First-principles data

Compound; Space group; System; Theory; Lowest optical phonon at the zone centre (negative if imaginary) [cm⁻¹]
orthorhombic ScMoN3; No. 40; +1.5% (100) biaxial strain; r2SCAN meta-GGA; 97.99